| Compound | Symmetry | System | Functional | Remark | Result |
|---|---|---|---|---|---|
| TiV₂MoO₆ | R3 | - | r2SCAN+U | - | single-axis rms displacement u_rms (Ti, 0 K) 0.039 Å; single-axis rms displacement u_rms (V, 0 K) 0.039 Å; single-axis rms displacement u_rms (Mo, 0 K) 0.032 Å; single-axis rms displacement u_rms (O, 0 K) 0.053 Å |
| NaNbS2 | P63/mmc | holes | r2SCAN with spin–orbit coupling | The undoped crystal's own electrons and holes change the coefficient by 10 μV/K or more up to 10¹⁹ per cm³ at 900 K, and the second set's often at heavier doping and lower temperature too. Those values hang on the gap, and on giving electrons and holes the same relaxation time. r2SCAN usually makes a gap too narrow. HSE06 gives these bands a gap of 1.12 eV | highest power factor normalised by the relaxation time at 600 K 22 ×10¹⁰ W/(m K² s) |
| Y3Ir2PtIn2Sn | Amm2 | - | DFT (r2SCAN) | - | principal EFG component V_zz at the Ir site 34.8 ×10²¹ V/m²; asymmetry parameter of the electric field gradient at Ir 0.29; abs(C_Q) for Ir 687 MHz; position of the highest-frequency peak in the iridium NQR spectrum 348 MHz; principal EFG component V_zz at the Pt site 13.7 ×10²¹ V/m²; asymmetry parameter of the electric field gradient at Pt 0.30 |
| CaPt₆CuB₂ | P6/mmm | - | DFT (r2SCAN) | - | principal EFG component V_zz at the Pt site -10.5 ×10²¹ V/m²; asymmetry parameter of the electric field gradient at Pt 0.01 |
| Sr₂AlMoO₆ | I4/mmm | - | r2SCAN+U | - | root mean square atomic displacement (Sr, ∥ c, 298 K) 0.079 Å; rms thermal displacement of Sr atoms normal to the c axis at 298 K 0.076 Å; root mean square atomic displacement (Al, ∥ c, 298 K) 0.057 Å; rms thermal displacement of Al atoms normal to the c axis at 298 K 0.058 Å; root mean square atomic displacement (Mo, ∥ c, 298 K) 0.050 Å; rms thermal displacement of Mo atoms normal to the c axis at 298 K 0.051 Å |
| LaMnNiP₂ | I4̄m2 | - | DFT (r2SCAN) | - | Weiss constant θ 91 K |
| CuMg₃Cl₈ | C2/m | - | r2SCAN+rVV10 shifted to the HSE06 gap | - | photon energy hν at the 10 per micron onset of direct absorption 3.95 eV |
| CsNbB₂O₆ | Pmn2₁ | B self-interstitial | r2SCAN with HSE06 band edges | - | number of unpaired spins in charge state +1 0.00 |